Calculations on Cu3Au-type Pt3Sn (311) (6.0-Å-thick slab) with r²SCAN+D3(BJ)-ATM+SOC yield a density of states within about 0.2 eV of the Fermi level of 0.659 states/eV per atom.

With r2SCAN, we obtain for Ag1 Ni1 S2 (11-20) [P6_3/mmc] (6.6-Å-thick slab) a density of states within about 0.2 eV of the Fermi level of 0.632 states/eV per atom.

Calculations on the (001) surface of Au2Ag8In [C2/m] (12.5 Å film) with HISS yield a density of states within about 0.2 eV of the Fermi level of 0.229 states/eV per atom.

With HSE06, we obtain for Sr6Pt2Pd [P-31m] a density of states within about 0.2 eV of the Fermi level of 0.416 states/eV per atom.

With r2SCAN, we obtain for the (110) surface of Ti2Pd3Ag [P4/mmm] (8.0 Å film) a density of states within about 0.2 eV of the Fermi level of 1.180 states/eV per atom.

Calculations on Mo1 Ti4 (100) [I4/m] (7.2-Å-thick slab) with HSE06 yield a density of states within about 0.2 eV of the Fermi level of 0.842 states/eV per atom.

Calculations on In1 Pt2 Sb1 Sr1 (010) [P2_1/m] (6.8-Å-thick slab) with PBEsol yield a density of states within about 0.2 eV of the Fermi level of 0.632 states/eV per atom.

Calculations on quaternary Heusler TiFeCoSn (110) (4.2-Å-thick slab) with PBEsol yield a density of states within about 0.2 eV of the Fermi level of 0.947 states/eV per atom, a spin polarisation near the Fermi level of -34.78 % and a largest spin moment on one atom of 0.375 μB.

With HSE06, we obtain for Ag1 Ba1 Mg1 (100) [P4/nmm] (7.0-Å-thick slab) (remark: doubtful) a density of states within about 0.2 eV of the Fermi level of 0.702 states/eV per atom.

Calculations on Co2 Y3 Zn1 (110) [P4/mmm] (4.7-Å-thick slab) with PBEsol+SOC yield a density of states within about 0.2 eV of the Fermi level of 1.190 states/eV per atom, a largest spin moment on one atom of 0.476 μB and a largest orbital moment on one atom, in size of 0.034 μB.

Calculations on Mo1 Ta1 W2 [Fm-3m] with r²SCAN+SOC yield a density of states within about 0.2 eV of the Fermi level of 0.377 states/eV per atom and a mean Fermi velocity of 7.804 10⁵ m/s.

Calculations on Cr2 La3 N6 (101) [I4/mmm] (3.7-Å-thick slab) with HSE06 yield a density of states within about 0.2 eV of the Fermi level of 0.069 states/eV per atom and a spin polarisation near the Fermi level of 100 %.

With PBEsol, we obtain for a (101) film of FeAu4 (about 8 Å thick ({551} on the underlying cubic axes), with Ag for the outermost Au) a density of states within about 0.2 eV of the Fermi level of 0.646 states/eV per atom, a spin polarisation near the Fermi level of -43.21 % and a largest spin moment on one atom of 3.009 μB.

Calculations on Al1 Ir2 Zn1 (110) [Fm-3m] (6.3-Å-thick slab) with r2SCAN (remark: doubtful) yield a density of states within about 0.2 eV of the Fermi level of 0.558 states/eV per atom.

With r2SCAN, we obtain for Cu1 Pd1 Sn2 [P-3m1] a density of states within about 0.2 eV of the Fermi level of 0.316 states/eV per atom and a mean Fermi velocity of 10.64 10⁵ m/s.

With PBEsol, we obtain for Ba1 Mn1 P2 Ru1 (100) [I-4m2] (5.8-Å-thick slab) a density of states within about 0.2 eV of the Fermi level of 0.723 states/eV per atom, a spin polarisation near the Fermi level of -42.40 % and a largest spin moment on one atom of 2.720 μB.

With HISS, we obtain for Ag1 Mg1 Y2 (110) [P4/mmm] (10.4-Å-thick slab) a density of states within about 0.2 eV of the Fermi level of 0.761 states/eV per atom.

With r2SCAN, we obtain for Fe1 Pt4 [I4/m] a density of states within about 0.2 eV of the Fermi level of 0.991 states/eV per atom, a spin polarisation near the Fermi level of -43.65 % and a largest spin moment on one atom of 3.471 μB.

Calculations on Ta1 Ti1 [Cmmm] with HISS yield a density of states within about 0.2 eV of the Fermi level of 1.067 states/eV per atom.

With r²SCAN+rVV10, we obtain for Nb1 Rh3 (311) [Pm-3m] (7.0-Å-thick slab) a density of states within about 0.2 eV of the Fermi level of 0.973 states/eV per atom.

With r2SCAN, we obtain for Bi5 Ge1 Pt3 (10-10) [P31m] (5.7-Å-thick slab) (remark: doubtful) a density of states within about 0.2 eV of the Fermi level of 0.614 states/eV per atom.

With PBEsol, we obtain for C1 Ga2 Mn2 Sc2 [C2/m] a density of states within about 0.2 eV of the Fermi level of 0.597 states/eV per atom.

Calculations on Au3 In5 Sn1 (100) [Imm2] (9.2-Å-thick slab) with r²SCAN+SOC (remark: doubtful) yield a density of states within about 0.2 eV of the Fermi level of 0.405 states/eV per atom.

With HSE06, we obtain for Al1 Ir1 Mn1 Nb1 (110) [F-43m] (4.3-Å-thick slab) a density of states within about 0.2 eV of the Fermi level of 0.363 states/eV per atom, a spin polarisation near the Fermi level of 44.74 % and a largest spin moment on one atom of 3.825 μB.

With HSE06, we obtain for N1 Sc2 (11-20) [R-3m] (4.8-Å-thick slab) a density of states within about 0.2 eV of the Fermi level of 0.818 states/eV per atom.

With r²SCAN+SOC, we obtain for Au2 Ga2 Sc1 Y1 (11-20) [P-3m1] (4.4-Å-thick slab) a density of states within about 0.2 eV of the Fermi level of 0.844 states/eV per atom.

Calculations on a slab model of the (100) surface of Al3 Mo1 Ti2 (approximately 8 Å thick, indexed in the ordered unit cell, with Ga on the outermost Al sites) with HSE06 yield a density of states within about 0.2 eV of the Fermi level of 0.334 states/eV per atom.

With LDA, we obtain for Mn1 Ti1 V2 (100) [Immm] (4.4-Å-thick slab) (remark: doubtful) a density of states within about 0.2 eV of the Fermi level of 1.154 states/eV per atom, a spin polarisation near the Fermi level of -6.10 % and a largest spin moment on one atom of 3.571 μB.

Calculations on Ag1 Hf1 Zr2 (110) [P4/mmm] (4.4-Å-thick slab) with r²SCAN+D3(BJ)-ATM yield a density of states within about 0.2 eV of the Fermi level of 1.105 states/eV per atom.

With HSE06, we obtain for a slab model of the (110) surface of Au1 Hf1 Pt2 (~12 Å thick, outermost Au replaced by Cu) a density of states within about 0.2 eV of the Fermi level of 0.288 states/eV per atom.

Calculations on C3 Ti2 Zr2 (001) [C2/m] (10.5-Å-thick slab) with HSE06 yield a density of states within about 0.2 eV of the Fermi level of 0.537 states/eV per atom.

Calculations on Li1 O3 Ru1 (100) [Pnma] (10.3-Å-thick slab) with LDA yield a density of states within about 0.2 eV of the Fermi level of 0.625 states/eV per atom.